| Formula | Space group | Method | Enthalpy of formation [eV atom⁻¹] |
|---|---|---|---|
| AgCuSr<sub>2</sub>F<sub>8</sub> | Fmmm | SevenNet-l3i5 (machine-learned potential) | -2.69 |